DFT results

Fe6Ga2B (space group P-62m) | r2SCAN | atomic volume 11.6 Å³ per atom
ordered In0.5Al0.5P0.375As0.625 (space group Cm) | r2SCAN+D3(BJ) | computed maximum gap around the Fermi energy 1.379 eV | computed energy gap between occupied and unoccupied states 1.379 eV
SnPbSSe (space group P21/m), (010) facet, 4.2 Å film | r2SCAN | IP 4.93 eV
TiBaO3 (space group C2221), Fe substitutional on Ti (site 1 of 2), 1 in 6 | AM05 | total magnetization of the cell 2 μB | maximum site-projected spin moment 1.609 μB